Within PBEsol, Ba2O6SnZr (P4/mmm, #123) (+2.4% isotropic strain within the (110) plane) is found to have a strain normal to the (110) plane of -1.282 %.

EuPd2Ge2 (P4/nmm) (+0.75% biaxial strain in the (110) plane) was studied in PBE, where its strain normal to the (110) plane equals -0.953 %.

Within PBE, tetragonal diplatinum silicide (+2.4% isotropic strain within the (110) plane) is found to have a strain normal to the (110) plane of -1.246 %.

Within LDA, C3ScZr2 (I4/mmm, #139) (+4.5% isotropic strain within the (110) plane) is found to have a strain normal to the (110) plane of -1.881 %.

Within PBEsol, ScNbSn4 (I422) (-1.5% biaxial strain in the (110) plane) is found to have a strain normal to the (110) plane of 0.978 %.

Within PBE, SmSbTe (P4/nmm) (+1% biaxial strain in the (110) plane) is found to have a strain normal to the (110) plane of -0.289 %.

Within PBEsol, SrHfO3 (P4/mbm) (-3% biaxial strain in the (110) plane) is found to have a strain normal to the (110) plane of 1.675 %.

KLaO6Sn2 (P4/mmm, #123) (+2% isotropic strain within the (110) plane) was studied in PBE, where its strain normal to the (110) plane equals -1.351 %.